| formula | space group | system | functional | remark | κph (T = 300 K, n_def = 1 × 10²¹ cm⁻³) [W m-1 K-1] |
|---|---|---|---|---|---|
| 4H-SiC | P63mc | Ni on C's site, 4H polytype, quasi-cubic (k) C site, neutral, averaged over directions | HSE06 (partly with r2SCAN force constants) + T-matrix and Boltzmann transport | the same calculation in r2SCAN missed its lab check; rough, as it's largely extrapolated to long waves; from a small supercell, whose images affect the defect strongly | 36.9 |